Formula; System; Theory; Remark; Result
reaction Mo(N(CH3)2)4(NH)* → Mo(N(CH3)2)3(NH)* + N(CH3)2* on Mo/N-terminated β-Mo2N(001); -; optB88-vdW//rev-vdW-DF2; this method puts whole depositions too far uphill; reaction energy relative to isolated adsorbed species, without coadsorbate interactions -1.00 eV
α-cristobalite SiO2(101) with 4.9 OCH3 per nm²; "reaction BuSH → SBu* + H* (by S-H scission, opening one of the surface's Si-O bonds; BuSH = butanethiol), 1.63 nm² cell"; r2SCAN+rVV10; not checked against measurements; reaction energy to the adsorbed products relative to the separated reactants (annealed surface) 0.99 eV
H-passivated Si(110); reaction H* + H* → H2(g) (recombinative desorption) at two top atoms that surface each other across a trough (Si-H and Ge-H), A = 1.25 nm² per surface cell; HSE06-D3(BJ)//r2SCAN+rVV10; not checked against measurements; "reaction energy ΔEr to the isolated products 2.06 eV; energy of reaction to the adsorbed products (desorption not included) 2.01 eV; ΔE_des of the gaseous product 0.05 eV"
elementary step SiBrI₃* + * → SiI₃* + Br* on NbSi₂(10-12) with Si termination; -; optB88-vdW//rev-vdW-DF2; not checked against measurements; reaction energy relative to isolated adsorbed species, without coadsorbate interactions -1.46 eV
amorphous Si₃N₄ film surface with NH₂ and NH site densities of 4.3 and 4.3 nm⁻², respectively; reaction CoCp(CO)2 → Co(C5H5)(CO)* + CO (CoCp(CO)2 = dicarbonyl(cyclopentadienyl)cobalt), A = 1.16 nm² per cell; r2SCAN+rVV10; "not checked against measurements; its edge-sharing tetrahedra may be unusually reactive; one patch of a glass that a learned potential made; the slab has a lower form"; "ΔEr for forming the adsorbed products from the non-interacting reactants 0.54 eV; reaction energy from the separated reactants to the separated products 0.85 eV; gaseous product desorption energy 0.30 eV"
reaction MoCp2Cl* + Al(CH3)3Cl* → Mo(CH3)Cp2Cl* + Al(CH3)2Cl* on Mo(110); -; optB88-vdW//rev-vdW-DF2; "this method puts whole depositions too far uphill; a pose with a barely broken bond is lower"; reaction energy relative to isolated adsorbed species, without coadsorbate interactions -0.76 eV
Ru (0001), bare; "reaction [C4H9O3P]H* + HfCp(NMe2)3 → [C4H9O3P]Hf(C5H5)(NMe2)2* + HNMe2 (HfCp(NMe2)3 = (cyclopentadienyl)tris(dimethylamido)hafnium) at a full inhibitor layer of butylphosphonic acid (bound by BuPO3H2 → PC4H10O3* + ½ H2; 5.7 per nm²), less one molecule per cell,, A = 1.57 nm² per cell"; rev-vdW-DF2//r2SCAN+rVV10; "not checked against measurements; a spectator ligand has slipped on or left its metal; the reference layer relaxed to a lower form; the separated products may be too high"; reaction energy from the separated reactants to the separated products 1.81 eV
amorphous HfO₂ with 6.7 OH per 100 Å² of surface; reaction O-H* + HfCp(NMe2)3 → O-Hf(NMe2)3* + CpH (HfCp(NMe2)3 = (cyclopentadienyl)tris(dimethylamido)hafnium), A = 1.19 nm² per cell; HSE06-D3(BJ)//r2SCAN+rVV10; "not checked against measurements; one patch of a glass that a learned potential made; other bonds change too"; "ΔEr for forming the adsorbed products from the non-interacting reactants -0.93 eV; reaction energy from the separated reactants to the separated products -0.50 eV; gaseous product desorption energy 0.42 eV"
bare Ir(111); reaction SiH2Cl2 → SiH2Cl* + Cl* (dissociative adsorption), 1.02 nm² cell; RPBE//r2SCAN+rVV10; "not checked against measurements; other bonds change too"; reaction energy with the separated reactants as the zero of energy, to the product -0.82 eV
Re(0001) with a terrace F coverage of 1.0 nm⁻²; etch step *ReF + *F → ReF2(g) (the Re is an adatom, and takes F from the terrace), surface area of 1.05 nm² per cell; rev-vdW-DF2//r2SCAN+rVV10; not checked against measurements; ΔE_rxn before desorption of the products -0.13 eV
Cu (111), bare; "reaction RuO4 → RuO4* (between the inhibitors) at a full inhibitor layer of benzenethiol (bound by PhSH → C6H5S* + ½ H2; 5.4 per nm²), less one molecule per cell,, A = 1.48 nm² per cell"; r2SCAN+rVV10; "not checked against measurements; the inhibitors move aside, over an unknown barrier"; ΔEr for forming the adsorbed products from the non-interacting reactants -2.71 eV
TiSi₂(131) surface step CHCHC(ad) → CCHC(ad) + H(ad) (Strukturbericht C54, Si/Ti-terminated, cell edges a < b < c); -; optB88-vdW//rev-vdW-DF2; not checked against measurements; reaction energy relative to isolated adsorbed species, without coadsorbate interactions 0.27 eV
the reaction Si2H6* + F* → SiH3SiH2* + HF* on Ru/Si-terminated CsCl-type RuSi(110); -; RPBE//rev-vdW-DF2; "not checked against measurements; an adsorbate has partly split; a bond is so stretched that an adsorbate may be little more than its pieces"; reaction energy relative to isolated adsorbed species, without coadsorbate interactions 0.81 eV
Si(001)-2×1 with H background coverage around the reaction site and one As atom just beneath that site; reaction Cl* + H* → HCl(g) (recombinative desorption) at neighbouring atoms of two dimers in one row (Si-Cl and Si-H), A = 2.36 nm² per surface cell; r2SCAN+rVV10; not checked against measurements; "reaction energy ΔEr to the isolated products 2.18 eV; energy of reaction to the adsorbed products (desorption not included) 1.94 eV; ΔE_des of the gaseous product 0.24 eV"
reaction Rh(MeCp)(chd)* → Rh(MeCp)* + chd* on Rh(211); chd: 1,3-cyclohexadiene; optB88-vdW//rev-vdW-DF2; this method puts whole depositions too far uphill; reaction energy relative to isolated adsorbed species, without coadsorbate interactions -2.18 eV
otherwise clean Si(001)-2×1; "reaction PH* → P* + H* (decomposition of an adsorbed fragment; the group's H moves to a surface Si atom that is bonded to its site) bridging neighbouring atoms of two dimers in one row (Si and Si), 2.36 nm² cell"; r2SCAN+rVV10; "not checked against measurements; the surface rearranged as it relaxed"; reaction energy to the product, at the best site found -1.30 eV
MoSi₂(10-11) surface reaction CH₃CH₂CH* → CH₃CH₂C* + H* (hexagonal crystal structure, Si-terminated slab); -; rev-vdW-DF2; not checked against measurements; reaction energy relative to isolated adsorbed species, without coadsorbate interactions 0.21 eV
amorphous Si₃₆N₂₂C₂₈H₅₄ (SiCN:H, [H] = 39 at.%); reaction Si-H + NH3 → Si-NH2 + H2 of one molecule with one Si-H bond, single site chosen for low TS energy, bond length: 1.5 Å, attacked Si coordination: 2 H + 1 N + 1 C, leaving H coordination: 1 Si; rev-vdW-DF2 on r2SCAN+rVV10 geometries; "the same calculation in r2SCAN+rVV10 missed its lab check on reaction energies; the glass is a bond-switching model"; net reaction energy (zero at infinitely separated molecule and glass, byproduct evolved as free gas, exothermic negative) -0.48 eV
bare W(110); "reaction Zr(NMe2)4 → C8H23N4Zr* + H* (by C-H scission; Zr(NMe2)4 = tetrakis(dimethylamido)zirconium) at a full inhibitor layer of (dimethylamino)trimethylsilane (bound by SiMe3(NMe2) → SiC5H14N* + ½ H2; 2.0 per nm²), 1.48 nm² cell"; r2SCAN+rVV10; "not checked against measurements; a product has no bond to the surface, and might desorb; the inhibitors move aside, over an unknown barrier"; ΔEr for forming the adsorbed products from the non-interacting reactants 0.13 eV
the reaction SiH3N(C(CH3)(NCH(CH3)2))(CH(CH3)2)* → SiH2N(C(CH3)(NCH(CH3)2))(CH(CH3)2)* + H* on Si-terminated CoSi2(111); -; RPBE//rev-vdW-DF2; not checked against measurements; reaction energy relative to isolated adsorbed species, without coadsorbate interactions -1.53 eV
reaction AlH2(N(CH3)2)* → AlH(N(CH3)2)* + H* on Al-terminated γ-TiAl(110); -; r2SCAN+rVV10//rev-vdW-DF2; "this method puts whole depositions too far uphill; the slab's lower magnetic state isn't used"; reaction energy relative to isolated adsorbed species, without coadsorbate interactions -0.49 eV
amorphous InGaZnO₄ with 6.9×10¹⁴ OH/cm²; "reaction O-H* + O-Sn(NMe2)3* → (O)2Sn(NMe2)2* + HNMe2 (later ligand exchange; following O-H* + Sn(NMe2)4 → O-Sn(NMe2)3* + HNMe2; the grafted Sn is bonded to two O of the surface), A = 1.16 nm² per surface cell"; rev-vdW-DF2//r2SCAN+rVV10; "not checked against measurements; one patch of a glass that a learned potential made"; energy change of reaction to the separated products at the most favorable site identified 1.31 eV
dissociation of adsorbed AlF₃ into adsorbed AlF₂ and F on the Al/Rh-terminated RhAl(110) surface; -; r2SCAN+rVV10//rev-vdW-DF2; this method puts whole depositions too far uphill; reaction energy relative to isolated adsorbed species, without coadsorbate interactions 0.64 eV
bare TiN(100); "reaction [C2H6N]* + Ru(EtCp)(dmpd) → dmpd* + [C2H6N]Ru(EtCp)* (Ru(EtCp)(dmpd) = (2,4-dimethylpentadienyl)(ethylcyclopentadienyl)ruthenium) at a full inhibitor layer of bis(dimethylamino)dimethylsilane (bound by SiMe2(NMe2)2 → SiC4H12N* + C2H6N*; 1.1 per nm²), less one molecule per cell,, 1.78 nm² cell"; optB88-vdW//r2SCAN+rVV10; "not checked against measurements; a structure isn't fully relaxed; its electronic state is in doubt; other bonds change too"; ΔEr for forming the adsorbed products from the non-interacting reactants 0.41 eV